DFT results

F⁻-mediated Si–Si scission of Si(SiH$_{3}$)(SnH$_{3}$)(OH)-SiH$_{3}$ (a cluster representing SiGeSn) in aqueous medium, 3 additional explicit water molecules, 1 M etchant, associative mechanism by ωB97M-V/SMD//B3LYP-D4 (remark: this method missed its lab check) -> electronic energy of the product complex relative to the separated reactants -117.7 kJ/mol
gaseous Al(N(CH3)2)2Br by PBE0-D3(BJ) -> dipole moment 2.15 D, HOMO energy -6.24 eV, theoretical HOMO-LUMO gap 5.72 eV, zero-point energy 436.8 kJ/mol, standard entropy at 298 K 451 J/(mol K)
low-density amorphous InGaZnO$_{4}$ (5.24 g/cm³), Ga atom (bonded to 5 O; 2.70 Å from the defect) at interstitial H (charge -1; as H on metal; nearest metals Zn at 1.6 Å, Zn at 1.7 Å, Ga at 2.7 Å, Zn at 3.1 Å and In at 3.1 Å) by DFT-r2SCAN (remark: such values missed their lab check; a learned potential made the glass; usually not the lowest form at this charge) -> quadrupole coupling C_Q of ⁷¹Ga 7.0 MHz, field-gradient asymmetry η 0.79
baddeleyite-type HfO$_{2}$, indium-on-hafnium substitution, charge state -1, free-carrier scattering neglected, directionally averaged by PBEsol (partly with r2SCAN force constants) + T-matrix and Boltzmann transport (remark: the same calculation in r2SCAN missed its lab check on dopants that give free carriers; the defect's scattering is probably a little low; the host's anharmonic force constants fit less well than usual) -> threshold defect concentration (lowering the lattice thermal conductivity at 300 K by 10%) 2.1e+20 cm⁻³
a-SiO$_{2}$ functionalized with OH at 4.1 groups/nm², C atom (in C6H14NSi; bonded to 2 H, N and C; one of 2 alike) of the adsorbed product of the step O-H* + SiMe3(NC4H8) → O-SiMe2(NC4H8)* + CH4, surface coverage 0.69 nm⁻² by r2SCAN ΔSCF on r2SCAN+rVV10 geometries (remark: its lab check passed, but had no case like this; one small patch, and a learned potential made the glass; the surface is metastable, as it has a lower form; the product may have lower forms) -> core-level C 1s binding energy (from the vacuum level of the adsorbate-free surface, calibrated to one measured line) 291.01 eV
aqueous-phase transformation of octahedral [Cd(OH)(H$_{2}$O)$_{5}$]⁺ (S = 0) into trigonal bipyramidal [Cd(OH)(H$_{2}$O)$_{4}$]⁺ (S = 0), balanced with H2O(l) by LC-ωPBE-D3(BJ)/SMD//B3LYP-D4 with no outer waters (remark: not checked against measurements) -> standard Gibbs energy change at 25 °C -3.9 kJ/mol
the gas-phase dissociative electron attachment e⁻ + CoCp2 → CoCp⁻ + Cp by ωB97M-V//ωB97X-D3(BJ) (remark: not checked against measurements; a ground state's spin is unsure; a structure keeps a stray imaginary mode) -> thermochemical threshold energy at 0 K 2.86 eV
Ni5Al3 (space group Cmmm), Ni vacancy, with the a axis shorter than b by RPBE + transition-state theory with r2SCAN vibrations (remark: the same calculation in r2SCAN missed its lab check on diffusion in compounds) -> log10 of the defect's own diffusion coefficient in cm²/s at 300 °C (along b) -12.2
fluorine impurity at the CSL Σ3 (111)[1$\bar{1}$0] symmetric tilt boundary in face-centred cubic rhodium, 1 solute atom per 0.75 nm² by DFT-r2SCAN (remark: only its sign was checked against measurements; the host has moments that may be an artifact) -> Rice-Wang change in the work of separation per solute atom (negative if embrittling) (solute left where the cleavage finds it) -2.57 eV, change in the work of separation per area (solute left where the cleavage finds it) -0.55 J/m²
decomposition of surface-bound BH$_{3}$ to surface-bound BH$_{2}$ and hydrogen adatom on Ir(111) by RPBE//rev-vdW-DF2 (remark: not checked against measurements) -> reaction energy (each species adsorbed separately) 0.03 eV
silicon segregated at the Cu(111)∥C-terminated 3C-SiC($\bar{1}$$\bar{1}$$\bar{1}$) coincidence interface, interfacial solute density of one atom per 0.72 nm², 13:9 surface cells in coincidence at 13.9°, SiC side strained by -1.4% and -1.4% by DFT-PBEsol (remark: the same calculation in r2SCAN missed its lab check; an idealized interface, with no sites tried inside the SiC) -> Rice-Wang change in the work of separation per solute atom (negative if embrittling) (solute on the Cu fracture surface) 0.18 eV
ZnSe (space group F$\bar{4}$3m, no. 216), slip by 1/2[1$\bar{1}$0] on the (111) plane, shuffle plane, n-type with a carrier density of 2×10²⁰ cm⁻³ by LDA on r2SCAN geometries (remark: not checked against measurements) -> unstable stacking fault energy (relaxed only along the normal) 840 mJ/m²
W(110)/m-HfO$_{2}$(010)/W(110) stack with an interstitial O, 1.6 Å from the outermost atomic plane of the electrode at interface 2, 9.4×10¹³ cm⁻² by DFT-PBEsol (remark: one site in one model; only its sign was checked against measurements) -> shift of the electron barrier (positive if the effective work function rises) 0.05 eV
La substituting for Ti in an orthorhombic Hf$_{0.5}$Zr$_{0.5}$O$_{2}$ capacitor with TiN(111) electrodes and 5.6 additional O atoms per nm², electrode termination layer at interface 1, bonded to 3 N and 3 O atoms, sheet density 6.3×10¹³/cm² by DFT-r2SCAN (remark: one site in one model; the oxide holds a little charge at the Fermi level; only its sign was checked against measurements) -> shift of the electron barrier (positive if the effective work function rises) 0.13 eV
MoCl$_{3}$/Mo(110) by RPBE//rev-vdW-DF2 (remark: the same calculation in rev-vdW-DF2 missed its lab check; some starts fell apart, so it may be short-lived) -> adsorption energy (negative if bound) -3.21 eV, formation energy (against Mo(s), HCl(g) and H2(g)) -2.63 eV
Ru(0001), with a quarter layer of O in hcp hollows (2×2), Si atom (in Cl4Si2; bonded to 2 Cl and Si, and to O of the surface) of reacted Si2Cl6 (split into Cl4Si2 (on O and Ru) and 2 × Cl (on Ru)), coverage 0.99 per nm² by RPBE ΔSCF on r2SCAN+rVV10 geometries (remark: not checked against measurements; other products may be lower) -> core-level Si 2p3/2 binding-energy shift (relative to Si bonded to 3 Cl and Si in gaseous Si2Cl6, after adding the adsorbate-free surface's work function) -2.62 eV
4H-SiC (space group P6$_{3}$mc, no. 186), hydrogen interstitial paired with an arsenic-on-silicon substitution, 4H polytype, charge +1, spin 1/2, on the quasi-cubic site of Si, about Cs symmetry, nucleus: As with 3 C at 1.92 Å, part of the defect and with the most spin by r2SCAN on HSE06 geometries (remark: this charge is never the stable one; the isotropic part lacks core polarization; in a test radical the isotropic part was over 25% off the all-electron value) -> isotropic ⁷⁵As hyperfine coupling a 1579 MHz, axial ⁷⁵As hyperfine coupling b (A∥ = a + 2b) 156 MHz
Σ9 (111)/(-1-15)[1-10] asymmetric tilt grain boundary in rock-salt ZrN by DFT-r2SCAN -> radius of the largest interstitial hole, to the nearest nucleus 2.24 Å
the gas-phase reaction Ti(C5Me5)(OtBu)3 → Ti(C5Me5)(OtBu)2 + OtBu by a collision-limit estimate on ωB97M-V//PBE0-D3(BJ) (remark: not checked against measurements) -> log10 of an upper bound on the high-pressure rate constant in s⁻¹ (200 °C) -17.7, log10 of an upper bound on the high-pressure rate constant in s⁻¹ (300 °C) -11.0, log10 of an upper bound on the high-pressure rate constant in s⁻¹ (400 °C) -6.2
OsSi (space group Pm$\bar{3}$m, no. 221), vacancy on the silicon sublattice by DFT-r2SCAN -> relaxation volume (216-site supercell) -5.6 Å³, distance from the vacant site to the nearest Os atom 2.59 Å
Mo_5 cluster on 1L-MoTe$_{2}$, lowest-energy structure found, unreacted with the surface by r2SCAN+rVV10 (remark: this method missed its lab check; an atom lies within the surface; includes the cost of raising sunken adatoms to the surface) -> binding energy per atom against isolated adatoms (positive if bound) -0.21 eV
amorphous In-Ga-Zn-O (In:Ga:Zn = 1:3:2), O atom (bonded to 1 In and 2 Ga; 3.12 Å from the defect) at an O vacancy (charge +2; the missing O was bonded to 2 In and 2 Zn; nearest metals In at 2.0 Å, In at 2.2 Å, Zn at 2.7 Å, Zn at 3.2 Å and Zn at 3.7 Å) by HSE06 on r2SCAN geometries (remark: such values missed their lab check; a learned potential made the glass) -> quadrupole coupling C_Q of ¹⁷O 4.92 MHz
MoP (space group P$\bar{6}$m2, no. 187), freestanding 0.84 nm thick membrane with (10$\bar{1}$0) surface orientation, made, thickness: 6 atomic layers, surfaces: nonequivalent, top termination: P, temperature: 300 K, current direction: [0001] by RPBE on rescaled r2SCAN geometries (remark: not checked against measurements) -> ballistic conductance per width 8.25 G₀/nm, ballistic conductance per cross-sectional area 0.756 ×10¹⁵ S/m², ratio to the bulk's ballistic conductance per area 1.03, ratio to the bulk's conductivity (at the same constant relaxation time) 0.543
gaseous InMe(nBu), name: butyl(methyl)indium by ωB97M-V//ωB97X-D3(BJ) -> root-mean-square radius of the extra electron's orbital in the relaxed anion 2.3 Å